DFT results

[PBEsol] β-gallia(100) surface, thickness t = 12.1 Å (remark: doubtful: it includes the strain energy of another functional's geometry): surface energy = 0.66 J/m2